Calculations on In single atom on a free-standing 1H-MoS2 monolayer with a single O-for-S substitution in the top S layer (where it lands from above) with r2SCAN+rVV10 (remark: the spin state depends on the k-mesh) yield a Hirshfeld spin moment of In of 0.00 μ_B and a total spin moment M_tot of 1 μ_B.